Calculated properties

Crystal  Space group  Theory  Energy per atom referenced to the P21/m structure [meV/atom]
AlSBr  C2/m, #12  r²SCAN+D3(BJ)  -8.57